DFT results

MgSc$_{4}$B$_{4}$ON$_{2}$ (space group R$\bar{3}$m, #166) was studied in r2SCAN, where its crystallographic density D$_{x}$ equals 3.71 g/cm^3, its decomposition energy (negative if stable) equals 76 meV/atom, its cohesion energy equals 6.18 eV per atom and its DOS at the Fermi level equals 0.16 per eV per atom. Within r2SCAN+rVV10, Ga$_{2}$GeTe (space group Pmn2$_{1}$, #31) is found to have a crystallographic density D$_{x}$ of 5.37 g/cm^3, a cohesion energy of 3.32 eV per atom and a DOS at the Fermi level of 0.031 per eV per atom. InRbCsSb$_{2}$ (space group Pnma, #62) was studied in r2SCAN+rVV10, where its crystallographic density D$_{x}$ equals 4.46 g/cm^3, its decomposition energy (negative if stable) equals 38 meV/atom and its cohesion energy equals 2.49 eV per atom. Nb4Ga2C (space group Fd-3m) was studied in r2SCAN, where its crystallographic density D$_{x}$ equals 8.18 g/cm^3, its decomposition energy (negative if stable) equals 54 meV/atom, its cohesion energy equals 6.06 eV per atom and its DOS at the Fermi level equals 0.32 per eV per atom. Within r2SCAN+U, TaCuO$_{3}$ (space group R$\bar{3}$, #148) is found to have a crystallographic density D$_{x}$ of 8.27 g/cm^3 and a decomposition energy (negative if stable) of 102 meV/atom. Within r2SCAN, LaPt (space group Cmcm) is found to have a crystallographic density D$_{x}$ of 10.96 g/cm^3, a decomposition energy (negative if stable) of -78 meV/atom, a cohesion energy of 6.08 eV per atom and a DOS at the Fermi level of 0.74 per eV per atom. GaBeB$_{3}$O$_{7}$ (space group P6$_{3}$mc, #186) was studied in r2SCAN, where its crystallographic density D$_{x}$ equals 3.79 g/cm^3 and its cohesion energy equals 6.21 eV per atom. Hf$_{4}$InS$_{7}$ (space group R$\bar{3}$m, #166) was studied in r2SCAN+rVV10, where its crystallographic density D$_{x}$ equals 6.72 g/cm^3, its cohesion energy equals 5.82 eV per atom and its DOS at the Fermi level equals 0.309 per eV per atom.